trigonal dizirconium carbide(0001) (space group P-3m1) by r2SCAN+rVV10 → workfunction 4.52 eV
orthorhombic Au3La4Ge(001) (space group Pmm2) by RPBE → adsorption energy of atomic nitrogen at the GGA-RPBE level -0.78 eV
orthorhombic Al3Ga2CoZr (space group Cmmm) by DFT (r2SCAN) → shear modulus 80 GPa, elastic modulus (E) 196 GPa
epsilon-titanium(II) oxide by r2SCAN+U → density 5.06 g/cm3, energy above the convex hull of competing phases 13 meV per atom, N(E_F) 0.10 per eV per atom [lab value: TiO (cubic NaCl type, Fm-3m): density 4.88 g/cm³]
Ba3PtO4 (space group I4/mmm), (001) surface by DFT (r2SCAN) (remark: may be polar) → surface formation energy 1.08 J m-2
HfCoGa5 (space group P4/mmm) by DFT (r2SCAN) → B_0 122 GPa
hexagonal Ga5Cd5Zr16N8(0001) (space group P-6m2) by DFT (r2SCAN) → adsorption energy of CO calculated with the r²SCAN functional -0.35 eV
triclinic As4S29 (space group P1) by r2SCAN+rVV10 → heat of formation -0.02 eV/atom
tetragonal Zn3Ni8GeSi12 (space group I-4m2) by DFT (r2SCAN) → net spin moment 0.00 μB/atom
rhombohedral CdAgPt2(01-12) (space group R-3m) by r2SCAN+rVV10 → workfunction 4.66 eV
Ba3PtZrSe4S2 (space group Cc) by DFT (r2SCAN) → V/N 28.9 Å3/atom
orthorhombic In4IrCa (space group Pmma) by DFT (r2SCAN) → V/N 23.2 Å3/atom
tetragonal Sn2Ca3Se5(110) (space group I4/mmm) by r2SCAN+rVV10 → VBM depth below vacuum 4.23 eV
monoclinic Fe15NiCdGe7O32 (space group Cm) by r2SCAN+U (remark: the magnetic order is undecided) → maximum atomic magnetic moment μ_max 3.60 Bohr magnetons, saturation magnetic polarisation J_s 0.00 T, Fermi-level spin polarization magnitude 0.00 %, E(lowest non-FM order) − E(FM) -9 meV per magnetic atom
monoclinic GaMg11GdSi11O36 (space group Pm) by DFT (r2SCAN) → heat of formation -2.80 eV/atom
orthorhombic Ni4SrB (space group Pnma) by DFT (r2SCAN) → heat of formation -0.17 eV/atom